DFT results

Compound; Space group; System; Functional; Remark; Formation energy [eV/atom]
LaCo2Ga5; Immm; -; LDA; doubtful: it includes the strain energy of another functional's geometry; -0.5
YNbN2; P6_3/mmc; -; HSE06; doubtful: it includes the strain energy of another functional's geometry; -1.6
Li2TeCl6; P-31m; -; r2SCAN+D3(BJ); -; -1.4
TiRu3Al2; P-3m1; -; MS0; doubtful: it includes the strain energy of another functional's geometry; -0.8
SnGeS2Se2; P2_1/m; -; rVV10; -; -0.3
TaW2S6; Cm; nanosheet, layer count 1; rVV10; -; -0.9
TiPt5; Cmmm; -; TM; doubtful: it includes the strain energy of another functional's geometry; -0.6
Cd8La2LiZn; Pmm2; -; MS-B86bl; doubtful: it includes the strain energy of another functional's geometry; -0.3
Nb2WS4Se2; Cm; -; rVV10; -; -0.9
CrAu8Ag2; P-1; -; PET-OMat-S (machine-learned potential); not the ground state; 0.0
MgZnIn; P-6m2; -; r2SCAN+SOC; -; 0.0
HfZr2O; C2; -; r²SCAN; -; -1.5